First-principles data

* OH/H-terminated Si(100)-(2×1) (one of each per dimer, all OH on the same side of the dimer row), O atom (in CO2; bonded to C, and to Si of the surface) of reacted CO2 (inserted into a surface Si-Si bond), coverage 0.85 per nm²: HSE06 ΔSCF on r2SCAN+rVV10 geometries (remark: not checked against measurements; other products may be lower) EB(O 1s) − EB(O 1s, O bonded to C in CO2 gas) -4.81 eV